DFT results

| Compound | Space group | Functional | Remark | Energy of the lowest plasmon for the best-conducting or the mean polarisation [eV] |
|---|---|---|---|---|
| Mg2Au2Al | I4mm, tetragonal | r2SCAN, for the best-conducting or the mean polarisation | - | 10.44 |
| PdBi | P63/mmc | r2SCAN, for the best-conducting or the mean polarisation | - | 10.99 |
| Sr2CrMoO6 | Fm-3m | r2SCAN, for the best-conducting or the mean polarisation | - | 1.10 |
| LiIn3 | P63/mmc, hexagonal | r2SCAN, for the best-conducting or the mean polarisation | - | 11.32 |
| YMgPd2 | Fm-3m, cubic | r2SCAN, for the best-conducting or the mean polarisation | above a zero of ε1 at 2.80 eV that is too damped to count | 11.35 |
| Ca3PtN | Cmcm, orthorhombic | r2SCAN+rVV10, for the best-conducting or the mean polarisation | above a zero of ε1 at 1.88 eV that is too damped to count | 10.31 |
| Li2Sb | Cmcm | r2SCAN+rVV10, for the best-conducting or the mean polarisation | - | 2.71 |
| barium digermanide (BaGe2) | P-3m1, trigonal | r2SCAN, for the best-conducting or the mean polarisation | above a zero of ε1 at 0.28 eV that is too damped to count | 11.07 |